First-principles data

Within DFT (r2SCAN), a (11$\bar{2}$0) slab of intermetallic Mn$_4$Co$_3$ (No. 148) (remark: on (11−20), with the saddle 0.36 eV below the gas) is found to have a barrier to splitting gaseous H2O in r2SCAN of 0.00 eV.